Computed values

## Ca4La (R-3m), neutral Ca-site vacancy (next to 9 Ca and 3 La), calculated in a cell of 35 atoms
PBEsol results
density of states N(E) averaged over approximately EF ± 0.4 eV: 1.399 states/eV per atom

## Y3ScAl2N6 (C2/m)
evGW0@r2SCAN results
calculated energy gap: 1.51 eV